First-principles data

| Compound | Symmetry | System | Theory | Remark | Result |
|---|---|---|---|---|---|
| monoclinic HfO<sub>2</sub> | P2<sub>1</sub>/c | Sr–vacancy complex (Sr<sub>Hf</sub>–Vac<sub>O</sub>), O site, CN = 3 (Hf), d<sub>avg</sub> = 2.08 Å, M = 0 μB (q = +2), 1 μB (q = +1), metastable at q = +1 | HSE06 | one charge is never the lowest (negative U); the carrier changes its orbital on the way; the host also self-traps holes; such barriers missed their lab check, and real ones can be far lower | classical barrier for hole capture at charge state +1 (configuration-coordinate diagram) 1.65 eV; Marcus barrier for valence-band hole capture by the +1 charge state 1.28 eV |
| 4H-SiC | P6<sub>3</sub>mc | Ge–S complex (Ge<sub>Si</sub>–S<sub>C</sub>), on the hexagonal C and hexagonal Si sites, net moment 0 μB at charge +2 and 1 μB at charge +1 | DD-r2SCAN | the pair isn't bound at some charges; such barriers missed their lab check, and real ones can be far lower | classical barrier for hole capture at charge state +1 (configuration-coordinate diagram) 1.48 eV |
| α-Al<sub>2</sub>O<sub>3</sub> | - | Fe interstitial defect (Fe<sub>i</sub>), overall spin moment 3 μB when the defect charge is +1, 2 μB when it is 0 | HSE06 | such barriers missed their lab check, and real ones can be far lower | electron capture barrier E<sub>b</sub> (classical, CCD, initial charge state q = +1) 0.01 eV; Marcus-theory energy barrier to electron capture, initial charge +1 0.00 eV |
| diamond cubic Si | Fd-3m | Bi–Si complex (Bi<sub>Si</sub>–Si<sub>i</sub>), overall spin moment 1 μB when the defect charge is 0, 0 μB when it is -1 | DD-r2SCAN | it has rearranged away from the named sites; such barriers missed their lab check, and real ones can be far lower | electron capture barrier E<sub>b</sub> (classical, CCD, initial charge state q = 0) 0.48 eV; Marcus-theory energy barrier to electron capture, initial charge 0 0.30 eV |